DFT results

CsRh2P2 [I4/mmm] was studied in r2SCAN, where its minimum over directions of the r2SCAN phonon-limited resistivity ρ at 300 K equals 13.75 μΩ·cm, its resistivity anisotropy ρ_max/ρ_min (r2SCAN) equals 14.64, its phonon-limited resistivity at 77 K from the Ziman formula (r2SCAN) equals 2.36 μΩ·cm, its temperature coefficient of resistivity (TCR) due to electron-phonon scattering at 300 K, calculated with r2SCAN equals 0.39 % per K, its Drude relaxation time at 300 K (r2SCAN) equals 21.4 fs and its r2SCAN plasma frequency equals 3.38 eV.
Within r2SCAN, ZrAs2 [P4/nmm, no. 129] is found to have a minimum over directions of the r2SCAN phonon-limited resistivity ρ at 300 K of 17.81 μΩ·cm, a resistivity anisotropy ρ_max/ρ_min (r2SCAN) of 5.61, a phonon-limited resistivity at 77 K from the Ziman formula (r2SCAN) of 3.74 μΩ·cm, a temperature coefficient of resistivity (TCR) due to electron-phonon scattering at 300 K, calculated with r2SCAN of 0.362 % per K, a Drude relaxation time at 300 K (r2SCAN) of 7.2 fs and a r2SCAN plasma frequency of 5.27 eV.
LuNiOsSi2 [I-4m2, no. 119] was studied in r2SCAN, where its minimum over directions of the r2SCAN phonon-limited resistivity ρ at 300 K equals 12.61 μΩ·cm.
Within r2SCAN, VMoP2 [P-6m2, no. 187] is found to have a minimum over directions of the r2SCAN phonon-limited resistivity ρ at 300 K of 13.73 μΩ·cm, a resistivity anisotropy ρ_max/ρ_min (r2SCAN) of 1.54, a phonon-limited resistivity at 77 K from the Ziman formula (r2SCAN) of 1.33 μΩ·cm, a temperature coefficient of resistivity (TCR) due to electron-phonon scattering at 300 K, calculated with r2SCAN of 0.42 % per K, a Drude relaxation time at 300 K (r2SCAN) of 14.7 fs and a r2SCAN plasma frequency of 4.31 eV.
Within r2SCAN, NiRuBeSi [F-43m] is found to have a minimum over directions of the r2SCAN phonon-limited resistivity ρ at 300 K of 12.35 μΩ·cm, a resistivity anisotropy ρ_max/ρ_min (r2SCAN) of 1, a phonon-limited resistivity at 77 K from the Ziman formula (r2SCAN) of 1.38 μΩ·cm, a phonon-limited TCR at 300 K of 0.40 % per K, a Drude relaxation time at 300 K (r2SCAN) of 14.5 fs and a r2SCAN plasma frequency of 5.23 eV.
Within r2SCAN, Ni3Be2Zn [P4/mmm, no. 123] is found to have a minimum over directions of the r2SCAN phonon-limited resistivity ρ at 300 K of 3.32 μΩ·cm, a resistivity anisotropy ρ_max/ρ_min (r2SCAN) of 1.54, an electron-phonon resistivity at 77 K in the Ziman approximation of 0.44 μΩ·cm, a temperature coefficient of resistivity (TCR) due to electron-phonon scattering at 300 K, calculated with r2SCAN of 0.41 % per K, a Drude relaxation time at 300 K (r2SCAN) of 28.6 fs and a r2SCAN plasma frequency of 6.29 eV.
Within r2SCAN, rock-salt YP [Fm-3m] is found to have a minimum over directions of the r2SCAN phonon-limited resistivity ρ at 300 K of 34.50 μΩ·cm.
Within r2SCAN, CuIn2 [P4/mmm, no. 123] is found to have a minimum over directions of the r2SCAN phonon-limited resistivity ρ at 300 K of 11.73 μΩ·cm, a resistivity anisotropy ρ_max/ρ_min (r2SCAN) of 1.03, a phonon-limited resistivity at 77 K from the Ziman formula (r2SCAN) of 2.69 μΩ·cm, a temperature coefficient of resistivity (TCR) due to electron-phonon scattering at 300 K, calculated with r2SCAN of 0.34 % per K, a Drude relaxation time at 300 K (r2SCAN) of 7.2 fs and a r2SCAN plasma frequency of 7.57 eV.
Within r2SCAN, PdBi [P6_3/mmc, no. 194] is found to have a minimum over directions of the r2SCAN phonon-limited resistivity ρ at 300 K of 10.39 μΩ·cm, a resistivity anisotropy ρ_max/ρ_min (r2SCAN) of 1.29, a phonon-limited resistivity at 77 K from the Ziman formula (r2SCAN) of 2.48 μΩ·cm, a temperature coefficient of resistivity (TCR) due to electron-phonon scattering at 300 K, calculated with r2SCAN of 0.34 % per K, a Drude relaxation time at 300 K (r2SCAN) of 8.8 fs and a r2SCAN plasma frequency of 7.05 eV.
CaTh2As3 [Immm, no. 71] was studied in r2SCAN, where its minimum over directions of the r2SCAN phonon-limited resistivity ρ at 300 K equals 25.70 μΩ·cm, its resistivity anisotropy ρ_max/ρ_min (r2SCAN) equals 1.12, its phonon-limited resistivity at 77 K from the Ziman formula (r2SCAN) equals 4.65 μΩ·cm, its temperature coefficient of resistivity (TCR) due to electron-phonon scattering at 300 K, calculated with r2SCAN equals 0.36 % per K, its Drude relaxation time at 300 K equals 15.1 fs and its r2SCAN plasma frequency equals 3.46 eV.
BaIn2Ga2 [I4/mmm, no. 139] was studied in r2SCAN, where its minimum over directions of the r2SCAN phonon-limited resistivity ρ at 300 K equals 16.32 μΩ·cm, its resistivity anisotropy ρ_max/ρ_min (r2SCAN) equals 2.43, its phonon-limited resistivity at 77 K from the Ziman formula (r2SCAN) equals 4.12 μΩ·cm, its temperature coefficient of resistivity (TCR) due to electron-phonon scattering at 300 K, calculated with r2SCAN equals 0.346 % per K, its Drude relaxation time at 300 K equals 14.9 fs and its r2SCAN plasma frequency equals 4.03 eV.
Within r2SCAN, Th3Ge2 [P4/mbm, no. 127] is found to have a minimum over directions of the r2SCAN phonon-limited resistivity ρ at 300 K of 58.79 μΩ·cm, a resistivity anisotropy ρ_max/ρ_min (r2SCAN) of 1.25, a phonon-limited resistivity at 77 K from the Ziman formula (r2SCAN) of 13.37 μΩ·cm, a temperature coefficient of resistivity (TCR) due to electron-phonon scattering at 300 K, calculated with r2SCAN of 0.343 % per K, a Drude relaxation time at 300 K (r2SCAN) of 8.5 fs and a r2SCAN plasma frequency of 3.03 eV.
ThSe [Pm-3m, no. 221] was studied in r2SCAN, where its minimum over directions of the r2SCAN phonon-limited resistivity ρ at 300 K equals 5.75 μΩ·cm, its resistivity anisotropy ρ_max/ρ_min (r2SCAN) equals 1, its phonon-limited resistivity at 77 K from the Ziman formula (r2SCAN) equals 1.03 μΩ·cm, its temperature coefficient of resistivity (TCR) due to electron-phonon scattering at 300 K, calculated with r2SCAN equals 0.35 % per K, its Drude relaxation time at 300 K (r2SCAN) equals 35.7 fs and its r2SCAN plasma frequency equals 4.88 eV.
LuRh2In [Fm-3m] was studied in r2SCAN, where its minimum over directions of the r2SCAN phonon-limited resistivity ρ at 300 K equals 10.66 μΩ·cm, its resistivity anisotropy ρ_max/ρ_min (r2SCAN) equals 1, its phonon-limited resistivity at 77 K from the Ziman formula (r2SCAN) equals 1.84 μΩ·cm, its temperature coefficient of resistivity (TCR) due to electron-phonon scattering at 300 K, calculated with r2SCAN equals 0.354 % per K, its Drude relaxation time at 300 K (r2SCAN) equals 44.0 fs and its r2SCAN plasma frequency equals 3.23 eV.
Within r2SCAN, TcSi [P213] is found to have a minimum over directions of the r2SCAN phonon-limited resistivity ρ at 300 K of 68.14 μΩ·cm, a resistivity anisotropy ρ_max/ρ_min (r2SCAN) of 1, an electron-phonon resistivity at 77 K in the Ziman approximation of 8.63 μΩ·cm, a temperature coefficient of resistivity (TCR) due to electron-phonon scattering at 300 K, calculated with r2SCAN of 0.38 % per K, a Drude relaxation time at 300 K (r2SCAN) of 7.1 fs and a r2SCAN plasma frequency of 3.19 eV.
LiCu2Si [Fm-3m] was studied in r2SCAN, where its minimum over directions of the r2SCAN phonon-limited resistivity ρ at 300 K equals 5.39 μΩ·cm, its resistivity anisotropy ρ_max/ρ_min (r2SCAN) equals 1, its electron-phonon resistivity at 77 K in the Ziman approximation equals 0.76 μΩ·cm, its temperature coefficient of resistivity (TCR) due to electron-phonon scattering at 300 K, calculated with r2SCAN equals 0.381 % per K, its Drude relaxation time at 300 K (r2SCAN) equals 15.1 fs and its r2SCAN plasma frequency equals 7.76 eV.
Sr2RhH6 [Fm-3m] was studied in r2SCAN, where its minimum over directions of the r2SCAN phonon-limited resistivity ρ at 300 K equals 14.78 μΩ·cm, its resistivity anisotropy ρ_max/ρ_min (r2SCAN) equals 1, its phonon-limited resistivity at 77 K from the Ziman formula (r2SCAN) equals 2.00 μΩ·cm, its temperature coefficient of resistivity (TCR) due to electron-phonon scattering at 300 K, calculated with r2SCAN equals 0.51 % per K, its Drude relaxation time at 300 K (r2SCAN) equals 41.1 fs and its r2SCAN plasma frequency equals 2.84 eV.
ThPt [Cmcm, no. 63] was studied in r2SCAN, where its minimum over directions of the r2SCAN phonon-limited resistivity ρ at 300 K equals 13.79 μΩ·cm.
Within r2SCAN, rock-salt YBi is found to have a minimum over directions of the r2SCAN phonon-limited resistivity ρ at 300 K of 26.59 μΩ·cm, a resistivity anisotropy ρ_max/ρ_min (r2SCAN) of 1, a phonon-limited resistivity at 77 K from the Ziman formula (r2SCAN) of 4.78 μΩ·cm, a temperature coefficient of resistivity (TCR) due to electron-phonon scattering at 300 K, calculated with r2SCAN of 0.35 % per K, a Drude relaxation time at 300 K (r2SCAN) of 42.9 fs and a r2SCAN plasma frequency of 2.07 eV.
ThNi2Si2 [I4/mmm, no. 139] was studied in r2SCAN, where its minimum over directions of the r2SCAN phonon-limited resistivity ρ at 300 K equals 11.81 μΩ·cm, its resistivity anisotropy ρ_max/ρ_min (r2SCAN) equals 2.02, its phonon-limited resistivity at 77 K from the Ziman formula (r2SCAN) equals 2.79 μΩ·cm, its temperature coefficient of resistivity (TCR) due to electron-phonon scattering at 300 K, calculated with r2SCAN equals 0.37 % per K, its Drude relaxation time at 300 K (r2SCAN) equals 12.1 fs and its r2SCAN plasma frequency equals 4.76 eV.
Within r2SCAN, BaHg2 [P6/mmm, no. 191] is found to have a minimum over directions of the r2SCAN phonon-limited resistivity ρ at 300 K of 48.02 μΩ·cm, a resistivity anisotropy ρ_max/ρ_min (r2SCAN) of 1, a phonon-limited resistivity at 77 K from the Ziman formula (r2SCAN) of 11.51 μΩ·cm, a temperature coefficient of resistivity (TCR) due to electron-phonon scattering at 300 K, calculated with r2SCAN of 0.337 % per K, a Drude relaxation time at 300 K (r2SCAN) of 5.9 fs and a r2SCAN plasma frequency of 4.15 eV.
YBe2Al2 [I4/mmm, no. 139] was studied in r2SCAN, where its minimum over directions of the r2SCAN phonon-limited resistivity ρ at 300 K equals 7.72 μΩ·cm, its resistivity anisotropy ρ_max/ρ_min (r2SCAN) equals 1.84, its phonon-limited resistivity at 77 K from the Ziman formula (r2SCAN) equals 0.69 μΩ·cm, its phonon-limited TCR at 300 K equals 0.448 % per K, its Drude relaxation time at 300 K (r2SCAN) equals 20.4 fs and its r2SCAN plasma frequency equals 5.13 eV.
Sc2HfO [P6_3/mmc, no. 194] was studied in r2SCAN, where its minimum over directions of the r2SCAN phonon-limited resistivity ρ at 300 K equals 43.28 μΩ·cm, its resistivity anisotropy ρ_max/ρ_min (r2SCAN) equals 2.45, its phonon-limited resistivity at 77 K from the Ziman formula (r2SCAN) equals 11.12 μΩ·cm, its temperature coefficient of resistivity (TCR) due to electron-phonon scattering at 300 K, calculated with r2SCAN equals 0.37 % per K, its Drude relaxation time at 300 K (r2SCAN) equals 7.3 fs and its r2SCAN plasma frequency equals 3.06 eV.
K3Ba2Cu2 [P-6m2, no. 187] was studied in r2SCAN, where its minimum over directions of the r2SCAN phonon-limited resistivity ρ at 300 K equals 16.66 μΩ·cm, its resistivity anisotropy ρ_max/ρ_min (r2SCAN) equals 1.74, its phonon-limited resistivity at 77 K from the Ziman formula (r2SCAN) equals 4.29 μΩ·cm, its temperature coefficient of resistivity (TCR) due to electron-phonon scattering at 300 K, calculated with r2SCAN equals 0.34 % per K, its Drude relaxation time at 300 K (r2SCAN) equals 25.1 fs and its r2SCAN plasma frequency equals 3.17 eV.
HoBeSi [P6_3/mmc, no. 194] was studied in r2SCAN, where its minimum over directions of the r2SCAN phonon-limited resistivity ρ at 300 K equals 15.14 μΩ·cm, its resistivity anisotropy ρ_max/ρ_min (r2SCAN) equals 1.32, its phonon-limited resistivity at 77 K from the Ziman formula (r2SCAN) equals 1.63 μΩ·cm, its phonon-limited TCR at 300 K equals 0.418 % per K, its Drude relaxation time at 300 K (r2SCAN) equals 13.7 fs and its r2SCAN plasma frequency equals 4.65 eV.
BaHg [Pm-3m, no. 221] was studied in r2SCAN, where its minimum over directions of the r2SCAN phonon-limited resistivity ρ at 300 K equals 23.05 μΩ·cm, its resistivity anisotropy ρ_max/ρ_min (r2SCAN) equals 1, its phonon-limited resistivity at 77 K from the Ziman formula (r2SCAN) equals 5.45 μΩ·cm, its temperature coefficient of resistivity (TCR) due to electron-phonon scattering at 300 K, calculated with r2SCAN equals 0.337 % per K, its Drude relaxation time at 300 K (r2SCAN) equals 8.5 fs and its r2SCAN plasma frequency equals 4.99 eV.
ordered TiGe0.5Si1.5 [C2, no. 5] was studied in r2SCAN, where its minimum over directions of the r2SCAN phonon-limited resistivity ρ at 300 K equals 11.48 μΩ·cm, its resistivity anisotropy ρ_max/ρ_min (r2SCAN) equals 1.13, its phonon-limited resistivity at 77 K from the Ziman formula (r2SCAN) equals 1.00 μΩ·cm, its temperature coefficient of resistivity (TCR) due to electron-phonon scattering at 300 K, calculated with r2SCAN equals 0.409 % per K, its Drude relaxation time at 300 K equals 14.3 fs and its r2SCAN plasma frequency equals 5.24 eV.
Within r2SCAN, CaNiCu2Zn2 [Amm2, no. 38] is found to have a minimum over directions of the r2SCAN phonon-limited resistivity ρ at 300 K of 6.69 μΩ·cm, a resistivity anisotropy ρ_max/ρ_min (r2SCAN) of 2.38, a phonon-limited resistivity at 77 K from the Ziman formula (r2SCAN) of 1.80 μΩ·cm, a temperature coefficient of resistivity (TCR) due to electron-phonon scattering at 300 K, calculated with r2SCAN of 0.357 % per K, a Drude relaxation time at 300 K of 13.8 fs and a r2SCAN plasma frequency of 5.78 eV.
CrB-type YGe was studied in r2SCAN, where its minimum over directions of the r2SCAN phonon-limited resistivity ρ at 300 K equals 13.93 μΩ·cm, its resistivity anisotropy ρ_max/ρ_min (r2SCAN) equals 6.71, its phonon-limited resistivity at 77 K from the Ziman formula (r2SCAN) equals 4.37 μΩ·cm, its temperature coefficient of resistivity (TCR) due to electron-phonon scattering at 300 K, calculated with r2SCAN equals 0.36 % per K, its Drude relaxation time at 300 K (r2SCAN) equals 11.6 fs and its r2SCAN plasma frequency equals 3.86 eV.
Within r2SCAN, LaNi2Al4Si [Immm, no. 71] is found to have a minimum over directions of the r2SCAN phonon-limited resistivity ρ at 300 K of 15.82 μΩ·cm, a resistivity anisotropy ρ_max/ρ_min (r2SCAN) of 1.46, a phonon-limited resistivity at 77 K from the Ziman formula (r2SCAN) of 2.46 μΩ·cm, a temperature coefficient of resistivity (TCR) due to electron-phonon scattering at 300 K, calculated with r2SCAN of 0.376 % per K, a Drude relaxation time at 300 K (r2SCAN) of 13.0 fs and a r2SCAN plasma frequency of 4.55 eV.
Within r2SCAN, BaNiGeN [P4/nmm, no. 129] is found to have a minimum over directions of the r2SCAN phonon-limited resistivity ρ at 300 K of 71.38 μΩ·cm, a resistivity anisotropy ρ_max/ρ_min (r2SCAN) of 2.47, a phonon-limited resistivity at 77 K from the Ziman formula (r2SCAN) of 15.87 μΩ·cm, a phonon-limited TCR at 300 K of 0.36 % per K, a Drude relaxation time at 300 K (r2SCAN) of 5.4 fs and a r2SCAN plasma frequency of 3.20 eV.
Within r2SCAN, TaSiAs [P4/nmm, no. 129] is found to have a minimum over directions of the r2SCAN phonon-limited resistivity ρ at 300 K of 42.23 μΩ·cm, a resistivity anisotropy ρ_max/ρ_min (r2SCAN) of 1.02, a phonon-limited resistivity at 77 K from the Ziman formula (r2SCAN) of 5.89 μΩ·cm, a temperature coefficient of resistivity (TCR) due to electron-phonon scattering at 300 K, calculated with r2SCAN of 0.38 % per K, a Drude relaxation time at 300 K (r2SCAN) of 15.1 fs and a r2SCAN plasma frequency of 2.76 eV.